Calculated properties

1. NbW in P4/nmm, (001) surface, 6.5 Å film: TM (remark: doubtful: it includes the strain energy of another functional's geometry) surface energy 3.42 J/m²
2. Cr₂YbSi₂ in I4/mmm, (100) slab, 3.7 Å thick film: SevenNet-l3i5 (machine-learned potential) surface energy 1.66 J/m²
3. V8Ru in I4/mmm, (101) surface, 8.4 Å film: BLYP (remark: doubtful: it includes the strain energy of another functional's geometry) surface energy 2.26 J/m²
4. Y2CoMnO6 in P21/c, (010) surface, 8.3 Å film: DFT (PBEsol) (remark: doubtful) surface energy 1.28 J/m²
5. CoSc₅ in C2/m, (110) slab, 12.4 Å thick film: vdW-DF2 (remark: doubtful: it includes the strain energy of another functional's geometry) surface energy 1.29 J/m²
6. GaHf₃N in Cmcm, (110) slab, 12.7 Å thick film: DFT (r2SCAN) surface energy 2.35 J/m²
7. Ag₂K₂GeSe₄ in Fddd, (010) slab, 10.2 Å thick film: MS0 (remark: doubtful: it includes the strain energy of another functional's geometry) surface energy 0.23 J/m²
8. LaCaS₂ in P4/mmm, (110) slab, 17.2 Å thick film: SCAN+rVV10 (remark: doubtful: it includes the strain energy of another functional's geometry) surface energy 0.71 J/m²
9. CdNaSbS₃ in C2/c, (001) slab, 16.5 Å thick film: SevenNet-l3i5 (machine-learned potential) surface energy 0.09 J/m²
10. magnesium zirconate in R3̄, (0001) slab, 9.4 Å thick film: MACE-MPA-0 (machine-learned potential) surface energy 1.22 J/m²
11. Cu3Au-type Ir₃Ti, (111) slab, 6.6 Å thick film: DFT (PBEsol) surface energy 2.87 J/m²
12. CaBiS2Br in C2/m, (010) surface, 8.0 Å film: MACE-MPA-0 (machine-learned potential) surface energy 0.40 J/m²